- ordered PdGa0.25Al0.75 (R3), neutral Al-on-Ga antisite defect, 32-atom simulation cell: hybrid DFT (HSE06) density of states within about 0.4 eV of the Fermi level 0.233 states/eV per atom
- Co4Mg3Si4 (I-43m), Cd dopant on a Mg site, substituted fraction x = 1/12: DFT (PBEsol) density of states within about 0.4 eV of the Fermi level 0.418 states/eV per atom
- YHf2N3 (C2/m), C substituting for N (site 1 of 2), 1 in 15: hybrid DFT (HSE06) density of states within about 0.4 eV of the Fermi level 0.189 states/eV per atom
- Cu2Ti (P6/mmm), Mg dopant on a Ti site, substituted fraction x = 1/9: hybrid DFT (HSE06) density of states within about 0.4 eV of the Fermi level 0.494 states/eV per atom
- CaGa3Rh (I4mm): DFT (PBEsol) density of states within about 0.4 eV of the Fermi level 0.473 states/eV per atom
- MoSe8TiW2 (Pmm2), neutral Se vacancy (next to 2 Ti and 1 W), 24-atom simulation cell: r2SCAN+rVV10 (remark: doubtful: the average over energy may be far from the value at the Fermi level itself, and can even change the other way) density of states within about 0.4 eV of the Fermi level 0.156 states/eV per atom
- Ge5Nb2SiTi (C2): DFT (r2SCAN) density of states within about 0.4 eV of the Fermi level 0.297 states/eV per atom, shear modulus (Hill average) 119.6 GPa, Young's modulus (Hill average) 283.4 GPa, energy of mixing from TiNb2Ge6 and TiNb2Si6 in the C222 structure 11.38 meV/atom, Poisson's ratio (Hill average) 0.185, longitudinal speed of sound in a polycrystal 6.498 km/s
- 4Hb-TaSe2 (P63/mmc): BEEF-vdW density of states within about 0.4 eV of the Fermi level 0.553 states/eV per atom
- InMgO4V (Imma), Pb dopant on an In site, substituted fraction x = 1/4: OFR2 density of states within about 0.4 eV of the Fermi level 0.254 states/eV per atom, spin polarisation near the Fermi level 99.99 %, net spin moment of the cell 7 μB, largest spin moment on one atom 1.628 μB
- Bi2FeO6 (P42/mnm), Si dopant on a Bi site, substituted fraction x = 1/8: DFT (r2SCAN) density of states within about 0.4 eV of the Fermi level 0.134 states/eV per atom, spin polarisation near the Fermi level -15.56 %, net spin moment of the cell 16.24 μB, largest spin moment on one atom 3.959 μB
- AlCu4Zr (F-43m), Sn dopant on an Al site, substituted fraction x = 1/4: optB88-vdW density of states within about 0.4 eV of the Fermi level 0.628 states/eV per atom
- F5NaNbORb2 (I4mm): HSEsol (remark: doubtful: the average over energy may be far from the value at the Fermi level itself, and can even change the other way) density of states within about 0.4 eV of the Fermi level 0.277 states/eV per atom
- Fe12Hf2P7 (P-6): DFT (PBEsol) density of states within about 0.4 eV of the Fermi level 0.788 states/eV per atom, spin polarisation near the Fermi level 5.24 %, largest spin moment on one atom 0.603 μB
- Fe2Si (P-3m1): DFT (r2SCAN) (remark: doubtful: the cells may be in different spin or electronic states, so their differences needn't come from the stated change) density of states within about 0.4 eV of the Fermi level 0.427 states/eV per atom, spin polarisation near the Fermi level 32.52 %
- C2Sn2Ta3Ti (P3m1): v2-sregTM density of states within about 0.4 eV of the Fermi level 0.479 states/eV per atom
- LaPd2O4 (I41/a), neutral La vacancy, 28-atom cell: vdW-DF-C09 density of states within about 0.4 eV of the Fermi level 0.738 states/eV per atom
- CrGaV6 (Pm-3), In dopant on a Ga site, substituted fraction x = 1/4: DFT (PBEsol) density of states within about 0.4 eV of the Fermi level 1.059 states/eV per atom
- CaPd2In7 (I4/mmm), neutral In-on-Pd antisite, 30-atom cell: hybrid DFT (HSE06) density of states within about 0.4 eV of the Fermi level 0.296 states/eV per atom
- In6Rh (P4/mmm), neutral In vacancy (site 1 of 3), 28-atom simulation cell: DFT (PBEsol) density of states within about 0.4 eV of the Fermi level 0.463 states/eV per atom
- ordered YPt2In0.5Ga1.5 (P-4m2), neutral In-on-Pt antisite defect (site 2 of 3), 30-atom simulation cell: MS-PBEl density of states within about 0.4 eV of the Fermi level 0.511 states/eV per atom
- Cu3Mg2Pd3 (Pmmm), neutral Cu-on-Mg antisite defect, 32-atom simulation cell: DFT (r2SCAN) density of states within about 0.4 eV of the Fermi level 0.265 states/eV per atom
- Ba5Ca4Sr4 (P-1), neutral Ca vacancy (site 1 of 2), 26-atom simulation cell: r2SCAN+D4 density of states within about 0.4 eV of the Fermi level 1.399 states/eV per atom
- CoGe4Ni7 (Pm), neutral Ge vacancy (site 2 of 4), 24-atom simulation cell: DFT (r2SCAN) density of states within about 0.4 eV of the Fermi level 0.703 states/eV per atom
- CuGeHfSi (P4/nmm), neutral Hf self-interstitial, 32-atom simulation cell: BEEF-vdW density of states within about 0.4 eV of the Fermi level 0.269 states/eV per atom
- AgInSr6 (C2/m): r2SCAN+SOC density of states within about 0.4 eV of the Fermi level 0.920 states/eV per atom
- B20 AlPd: DFT (PBEsol) (remark: doubtful) density of states within about 0.4 eV of the Fermi level 0.224 states/eV per atom
- CHf5N4 (I4/mmm), neutral Hf vacancy (next to 4 C and 2 N), 50-atom simulation cell: DFT (PBEsol) density of states within about 0.4 eV of the Fermi level 0.245 states/eV per atom
- FeSb5Zr10 (C2): hybrid DFT (HSE06) density of states within about 0.4 eV of the Fermi level 0.565 states/eV per atom, spin polarisation near the Fermi level -6.10 %, largest spin moment on one atom 3.247 μB
- RhSbZn (F-43m), Bi dopant on a Sb site, substituted fraction x = 1/8: rMS-RPBEl density of states within about 0.4 eV of the Fermi level 0.541 states/eV per atom
- B5GaP6 (P3m1), O dopant on a P site (site 2 of 6), 16.7% O doping: HISS density of states within about 0.4 eV of the Fermi level 0.100 states/eV per atom
- Co2InPbSn2 (Cmmm): optB88-vdW density of states within about 0.4 eV of the Fermi level 0.758 states/eV per atom
- C6Nb2Sc3Ta (C2/m), neutral Nb-on-Sc antisite defect (site 2 of 2), 36-atom simulation cell: DFT (r2SCAN) density of states within about 0.4 eV of the Fermi level 0.172 states/eV per atom